First-principles data

InGa4N4Sb (No. 8) was studied in r²SCAN, where its average distance between N and its 4 nearest neighbours equals 2.052 Å.